Simulation summary

Task: estimate the PBE result for normal spinel lithium tetrachlorozincate.
Answer: enthalpy of formation -1.5 eV/atom

Q: What does PBEsol give for the (100) face of MgFeF4 (Cmmm, no. 65) (10.0 Å film)?
A: The work function φ is 5.5 eV.

Q: What does PBE give for Ga substituting for Si (site 3 of 6) in Si6CGe5 (Cm) (1 in 18)?
A: The density of states within about 0.4 eV of the Fermi energy is 0.107 states/eV per atom.

Q: What does PBEsol give for the (010) face of WNbO4 (Cmmm, no. 65) (3.5 Å film)?
A: The work function φ is 5.1 eV.

Task: estimate the r²SCAN+D3(BJ)-ATM+SOC result for a substitutional Se impurity at the N site in Ti2CN (R-3m, no. 166) (25% Se).
Answer: density of states within about 0.4 eV of the Fermi energy 0.348 states/eV per atom

Task: estimate the SevenNet-0 (machine-learned potential) result for MgZnAl4O8 (F-43m, no. 216).
Answer: transverse wave speed cT in a polycrystalline solid 4.734 km s⁻¹ and θD from the mean sound velocity 736.0 K

Q: What does SCAN give for a (0001) film of Tl (about 14 Å thick, with In for the outermost Tl)?
A: The work function φ is 3.8 eV.

Task: estimate the PBE result for neutral B in an interstitial position in LiCaMg2 (P4/mmm, no. 123) (32-atom cell).
Answer: density of states within about 0.4 eV of the Fermi energy 0.611 states/eV per atom

Q: What does PET-OMat-S (machine-learned potential) give for MnVSi2 (P2_1, no. 4)?
A: The VRH shear modulus G is 101.0 GPa and the VRH Young's modulus is 252.1 GPa.

Q: What does SevenNet-0+D3(BJ) (machine-learned potential) give for a substitutional S impurity at the F site in L-antimony(III) oxyfluoride (Pnma, no. 62) (1 in 8)?
A: The ΔE_sub is 3.5 eV.

Task: estimate the PBEsol result for the (010) face of Y2Sc2AlPN4 (Imm2, no. 44) (4.5 Å film).
Answer: mean NN distance 2.109 Å, vertical distance between the film's topmost and bottommost nuclei 3.169 Å and separation of the closest pair of atoms 1.936 Å

Q: What does PBEsol give for the (110) surface of rock-salt LaSb (Fm-3m) (6.8 Å film)?
A: The mean NN distance is 3.180 Å, the vertical distance between the film's topmost and bottommost nuclei is 4.638 Å and the separation of the closest pair of atoms is 3.131 Å.

Q: What does PBE give for a sheet of Ga4Te2SeS (remark: doubtful)?
A: The conduction band minimum below the vacuum level is 4.0 eV.

Q: What does PBE give for the neutral O vacancy (next to 2 Sc) in Ba2ScTaO6 (P4/mmm, no. 123) (30-atom cell) (remark: doubtful: the moment doesn't fit the electron count, so bands are partly filled on this k-mesh)?
A: The total spin magnetic moment of the cell is 1.05 μB and the highest spin moment of any atom is 0.038 μB.

Task: estimate the PBEsol result for the (001) face of ε-iron monosilicide (6.6 Å film) (remark: doubtful).
Answer: γ_surf 2.8 J/m²

Task: estimate the r2SCAN result for a substitutional Ga impurity at the In site (site 2 of 3) in In6As5N (P31m, no. 157) (1 in 18).
Answer: a 7.208 Å, lattice parameter c 6.802 Å, mean dopant–nearest-neighbour distance 1.983 Å and change in average atomic volume -1.360 %

Q: What does PBEsol give for SiGe3N4O2 (P1, no. 1)?
A: The conduction-band effective mass is 0.37 m0.

Q: What does r2SCAN give for a substitutional Sn impurity at the Al site in MgAu2Al (P6_3/mmc, no. 194) (1 in 8)?
A: The ΔE_sub is 1.0 eV.

Task: estimate the PBEsol+D3(BJ) result for K2AlInTe4 (I-42m, no. 121).
Answer: enthalpy of formation -0.7 eV/atom

Task: estimate the PET-OMat-S (machine-learned potential) result for the (11-20) face of Ga2AlAs3 (P3m1, no. 156) (4.1 Å film).
Answer: γ_surf 0.5 J/m²

Task: estimate the r2SCAN result for the (010) face of Cd2HgSTe2 (Imm2, no. 44) (4.5 Å film).
Answer: mean NN distance 2.632 Å, vertical distance between the film's topmost and bottommost nuclei 3.542 Å and separation of the closest pair of atoms 2.475 Å

Task: estimate the PBEsol result for SnSi4C5 (P3m1, no. 156).
Answer: a 3.177 Å and lattice parameter c 13.07 Å

Task: estimate the PET-OMat-S (machine-learned potential) result for the neutral Si vacancy in zinc silicon nitride (P3m1, no. 156) (36-atom cell, from the pure elements).
Answer: ΔEf 4.2 eV

Q: What does PBEsol give for the (110) face of rock-salt scandium nitride (Fm-3m, no. 225) (7.9 Å film)?
A: The work function φ is 3.2 eV.

Task: estimate the r2SCAN result for Cl substituting for N (next to 4 Hf and 2 Zr) in HfZrN2 (Pmma) (1 in 16).
Answer: density of states within about 0.4 eV of the Fermi energy 0.260 states/eV per atom

Q: What does rSCAN give for a neutral H interstitial in beta-Ga2Se3 (Cc) (30-atom cell, Se-rich) (remark: doubtful: it includes the strain energy of another functional's geometry)?
A: The ΔEf is 1.4 eV.

Q: What does PBE+D3(BJ) give for a substitutional Br impurity at the Se site in In4Te2SeS (P3m1, no. 156) (1 in 4)?
A: The a is 4.158 Å, the lattice parameter c is 16.73 Å, the mean distance between the dopant and its 3 nearest neighbours is 2.865 Å and the change in average atomic volume is 0.816 %.

Task: estimate the PBEsol result for neutral antisite Sn on the Ti sublattice in Heusler TiCo2Sn (Fm-3m, no. 225) (32-atom cell).
Answer: average nearest-neighbor outward relaxation at the defect site 0.022 Å and maximum host-atom displacement 0.054 Å

Task: estimate the PBE result for neutral antisite La on the K sublattice in KLaTe2 (R-3m, no. 166) (28-atom cell, from the pure elements).
Answer: ΔEf 0.4 eV

Q: What does HSE03 give for the (010) face of SnGeS2 (Cm, no. 8) (7.9 Å film)?
A: The ionisation energy is 5.1 eV.

Q: What does r2SCAN give for the (11-20) face of TiHfCN (R3m, no. 160) (7.9 Å film) (remark: doubtful: it includes the strain energy of another functional's geometry)?
A: The γ_surf is 3.3 J/m².

Q: What does PET-OMat-S (machine-learned potential) give for the neutral Al vacancy in Li2GaAlO4 (C2/m, no. 12) (32-atom cell, from the pure elements)?
A: The ΔEf is 11.3 eV.